First-principles data

Si₂CGe in Pmm2, No. 25, C_Si⁰ (next to 2 Ge and 2 Si), 32-atom host supercell / PBE / avg. 1NN radial relaxation around the defect (+ outward, − inward) -0.288 Å / largest host-atom relaxation distance 0.295 Å
Ti2NbN3 in I4/mmm, neutral Nb vacancy, 30-atom cell / PBE / avg. 1NN radial relaxation around the defect (+ outward, − inward) 0.023 Å / largest host-atom relaxation distance 0.121 Å
Ag₃In₂BiO₆ in C2/m, No. 12, V_O⁰ (site 2 of 2), 36-atom host supercell / PBEsol / avg. 1NN radial relaxation around the defect (+ outward, − inward) -0.214 Å / largest host-atom relaxation distance 0.587 Å
orthorhombic silicon(IV) selenide, V_Se⁰, 36-atom simulation cell, +1.5% equibiaxial strain parallel to (100) / rev-vdW-DF2 / avg. 1NN radial relaxation around the defect (+ outward, − inward) -0.077 Å / largest host-atom relaxation distance 0.389 Å
SrAlSi in P-6m2, No. 187, V_Sr⁰, 24-atom host supercell / r2SCAN / avg. 1NN radial relaxation around the defect (+ outward, − inward) 0.016 Å / largest host-atom relaxation distance 0.058 Å
ordered Ta₀.₅Nb₀.₅Al₃ in C2/m, No. 12, V_Al⁰ (next to 8 Al, 3 Nb and 1 Ta), 24-atom host supercell / PBEsol / avg. 1NN radial relaxation around the defect (+ outward, − inward) -0.053 Å / largest host-atom relaxation distance 0.139 Å
In₃Al₃AsSb₅ in Pm, No. 6, As_Sb⁰ (site 4 of 5), 24-atom host supercell / PBEsol / avg. 1NN radial relaxation around the defect (+ outward, − inward) -0.120 Å / largest host-atom relaxation distance 0.144 Å
ordered Sc₀.₅Al₀.₅N in R-3m, No. 166, V_Al⁰, 28-atom host supercell / PBE / avg. 1NN radial relaxation around the defect (+ outward, − inward) 0.157 Å / largest host-atom relaxation distance 0.165 Å